Simulation summary

* anatase TiO2(001) hydroxylated to 4.7 terminal OH groups/nm², O atom (in C6H15O3Ti; bonded to C and Ti; one of 2 alike) of the adsorbed product of the step O-H* + Ti(OEt)4 → O-Ti(OEt)3* + EtOH, coverage 0.78 per nm²: HSE06 ΔSCF on r²SCAN+rVV10 geometries (remark: not checked against measurements; the real surface's full reconstruction is left out; the product may have lower forms) core-level O 1s binding-energy shift (relative to O bonded to C and Ti in gaseous Ti(OEt)4) 0.20 eV
* MeSH adsorbed on bare monoclinic ZrO2(-111), coverage 0.75 per nm², reacted: split into CH3S (on Zr) and H (on O), 1 S-H bond opened: ωB97M-V//r²SCAN+rVV10 (remark: not checked against measurements; other products may be lower) reactive adsorption energy from the gas (negative if exothermic) -1.65 eV
* 4H-SiC (P63mc), Al on Si's site next to Mg on Si's site, 4H polytype, charge -1, spin 1, on the hexagonal site of Si and the quasi-cubic site of Si, about Cs symmetry, nucleus: Si with 4 C at 1.82 to 1.90 Å, 1.82 Å from the atom with the most spin, mean of 2 alike: r²SCAN on HSE06 geometries N↑ − N↓ in the atom's Voronoi cell 0.003 electrons
* heavily doped BAs (F-43m) with 1.56% substitution of As by S ([S] = 5.7×10²⁰ cm⁻³), periodic array of neutral dopants, at the undoped r2SCAN lattice, no spin-orbit coupling: r2SCAN (remark: the same calculation in HSE06 missed its lab check) calculated dopant-induced band-gap change ΔEg between host-derived band edges -0.029 eV